First-principles data

[r2SCAN] amorphous InGaZnO4 of low density (5.24 g/cm³), In atom (bonded to 5 O; to 6 O without the defect; 3.94 Å from the defect) at an O vacancy holding one H (charge -1; as H on metal; the missing O was bonded to 1 Ga and 2 Zn; nearest metals Zn at 1.6 Å, Ga at 1.7 Å, Zn at 2.1 Å, Zn at 2.8 Å and Zn at 3.7 Å) (remark: not checked against measurements; a learned potential made the glass; it may ionize in a larger cell; metals trap two of the electrons, and in HSE06 such forms are almost never as stable as charge +1; without the cell's charged background, about 0.2 eV higher per unit of positive charge; with the core hole its sign may differ): initial-state In 1s core-level binding energy shift relative to the In average in the defect-free film = 0.01 eV, ΔEB(In 1s, initial state) with respect to the same site in the defect-free cell = -0.10 eV